We ran DD-r²SCAN on Pd substituting for Hf (Pd_Hf) in monoclinic HfO2 in P2_1/c (net magnetization 0 μB (q = 0), 1 μB (q = -1)) (remark: the host also self-traps holes; such barriers missed their lab check, and real ones can be far lower) and found that its hole capture barrier Eb (classical, CCD, initial charge state q = -1) is 0.50 eV and its nonradiative hole capture barrier in the Marcus approximation, charge state -1 before capture is 0.37 eV.
When the Pt-Na pair (Pt_Si–Na_i) in c-Si (net magnetization 0 μB (q = +1), 1 μB (q = 0)) is calculated with DFT-HSE06 (remark: the spin is unsure; the carrier changes its orbital on the way; from an extrapolated curve; such barriers missed their lab check, and real ones can be far lower), the electron capture barrier Eb (classical, CCD, initial charge state q = +1) is 0.50 eV.